* ZnF₂(110), reaction Zn* + en(g) → Zn(en)* (en = ethylenediamine) at a top Zn atom (originally bonded to 5 F), 1.65 nm² cell: rev-vdW-DF2//r²SCAN+rVV10 (remark: not checked against measurements) ligand uptake energy (negative = exothermic) -2.78 eV
* HfF₄(100) with one added HfF₄ unit, reaction HfI* + F* + SiI4(g) → HfI2* + SiFI3(g) at the added Hf atom (originally bonded to 6 F), 1.52 nm² cell: HSE06-D3(BJ)//r²SCAN+rVV10 (remark: not checked against measurements) ligand uptake energy (negative = exothermic) -0.15 eV
* clean α-Al₂O₃(0001), reaction AlCl3(py)* + pyridine(g) → AlCl3(py)2* (py = pyridine) at a top Al atom (originally bonded to 3 O), 1.37 nm² cell: rev-vdW-DF2//r²SCAN+rVV10 (remark: not checked against measurements; a state may be metastable; crowded by its periodic images) ligand uptake energy (negative = exothermic) -0.61 eV
* fluorinated rutile SnO₂ (110) facet with 9.3 × 10¹⁴ F atoms/cm², reaction Sn(C2H5)* + F* + Zn(C2H5)2(g) → Sn(C2H5)2* + ZnF(C2H5)(g) at a top Sn atom (originally bonded to 5 O and 1 F), 1.29 nm² cell: r²SCAN+rVV10 (remark: not checked against measurements; a state may be metastable; sensitive to the slab's thickness) ligand uptake energy (negative = exothermic) 2.14 eV
* fluorinated (1̄11)-oriented slab of monoclinic ZrO₂ with 18.0 × 10¹⁴ fluorine atoms per cm², reaction ZrBr2* + F* + SiBr4(g) → ZrBr3* + SiFBr3(g) at a top Zr atom (originally bonded to 6 F; already out on the surface, 6.4 Å from its lattice site), in a rebuilt form of the surface, 1.33 nm² cell: ωB97M-V//r²SCAN+rVV10 (remark: not checked against measurements; the surface has many rebuilt forms, and lower ones may exist; the surface is metastable, as it has a lower form) ligand uptake energy (negative = exothermic) -0.26 eV
* six-coordinate site of α-AlF₃(011̄2), reaction Al* + F* + SiCl4(g) → AlCl* + SiFCl3(g) at a top Al atom (originally bonded to 6 F), 1.92 nm² cell: rev-vdW-DF2//r²SCAN+rVV10 (remark: not checked against measurements) ligand uptake energy (negative = exothermic) -0.13 eV
* CrF3(01-12) at its fivefold site, reaction Cr* + F* + Sn(acac)2(g) → Cr(acac)* + SnF(acac)(g) at a top Cr atom (originally bonded to 5 F), 1.27 nm² cell: r²SCAN+rVV10 (remark: not checked against measurements) ligand uptake energy (negative = exothermic) -1.79 eV
* MnCl₂(101̄4), reaction Mn* + Cl* + NH3(g) → Mn(NH2)* + HCl(g) at a top Mn atom (originally bonded to 5 Cl), 1.58 nm² cell: rev-vdW-DF2//r²SCAN+rVV10 (remark: not checked against measurements) ligand uptake energy (negative = exothermic) 0.89 eV
* sixfold-coordinated site on GaF₃(011̄2), reaction Ga(acac)2* + F* + Sn(acac)2(g) → Ga(acac)3* + SnF(acac)(g) at a top Ga atom (originally bonded to 6 F), 2.01 nm² cell: r²SCAN+rVV10 (remark: not checked against measurements; a state may be metastable) ligand uptake energy (negative = exothermic) 1.00 eV
* Y₂O₃(111) (bixbyite, Ia-3, fluorinated surface, 3.1 F/nm²), reaction YI* + F* + HI(g) → YI2* + HF(g) at a top Y atom (originally bonded to 3 O and 3 F), 1.94 nm² cell: ωB97M-V//r²SCAN+rVV10 (remark: not checked against measurements; a state may be metastable) ligand uptake energy (negative = exothermic) 0.23 eV
* fivefold-coordinated site on FeF₃(011̄2), reaction Fe(hfac)2* + F* + Hhfac(g) → Fe(hfac)3* + HF(g) at a top Fe atom (originally bonded to 5 F), 1.33 nm² cell: HSE06-D3(BJ)//r²SCAN+rVV10 (remark: not checked against measurements; a state may be metastable; crowded by its periodic images) ligand uptake energy (negative = exothermic) 0.18 eV
* GaN(0001) at θ(F) = 0.75 ML with respect to top-layer Ga, reaction GaBr* + F* + HBr(g) → GaBr2* + HF(g) at a top Ga atom (originally bonded to 3 N and 3 F), 1.40 nm² cell: HSE06-D3(BJ)//r²SCAN+rVV10 (remark: not checked against measurements; a state may be metastable; the polar slab has an unscreened field) ligand uptake energy (negative = exothermic) -0.82 eV
* m-HfO₂(1̄11) chlorinated to 9.2 Cl per nm², reaction Hf(OiPr)2* + Cl* + iPrOH(g) → Hf(OiPr)3* + HCl(g) at a top Hf atom (originally bonded to 4 O and 3 Cl), 1.31 nm² cell: HSE06-D3(BJ)//r²SCAN+rVV10 (remark: not checked against measurements; includes the strain of a crowded layer; may include a rearrangement of the surface) ligand uptake energy (negative = exothermic) 0.00 eV
* CuCl₂(001), reaction Cu* + Cl* + Hdmae(g) → Cu(dmae)* + HCl(g) (dmae = 2-dimethylaminoethoxide) at a top Cu atom (originally bonded to 4 Cl), 1.67 nm² cell: rev-vdW-DF2//r²SCAN+rVV10 (remark: not checked against measurements; a lower magnetic state may exist; its electronic state is in doubt) ligand uptake energy (negative = exothermic) 0.10 eV
* CoCl₂(101̄4) with one added CoCl₂ unit, reaction Co* + NH3(g) → Co(NH3)* at the added Co atom (originally bonded to 4 Cl), 1.49 nm² cell: RPBE//r²SCAN+rVV10 (remark: not checked against measurements; its electronic state is in doubt) ligand uptake energy (negative = exothermic) -1.02 eV
* InF3(01-12), reaction In* + THF(g) → In(THF)* at a top In atom (originally bonded to 6 F), 1.17 nm² cell: RPBE//r²SCAN+rVV10 (remark: not checked against measurements) ligand uptake energy (negative = exothermic) -0.19 eV
* AlN(0001) at θ(F) = 0.75 ML with respect to top-layer Al, reaction Al(OCH3)2* + F* + CH3OH(g) → Al(OCH3)3* + HF(g) at a top Al atom (originally bonded to 3 N and 3 F), 1.33 nm² cell: ωB97M-V//r²SCAN+rVV10 (remark: not checked against measurements; a state may be metastable; the polar slab has an unscreened field) ligand uptake energy (negative = exothermic) 0.03 eV
* LaCl₃(101̄0), reaction La* + Cl* + Hacnac(g) → La(acnac)* + HCl(g) (acnac = 4-iminopent-2-en-2-olate) at a top La atom (originally bonded to 8 Cl), 1.96 nm² cell: rev-vdW-DF2//r²SCAN+rVV10 (remark: not checked against measurements) ligand uptake energy (negative = exothermic) 0.04 eV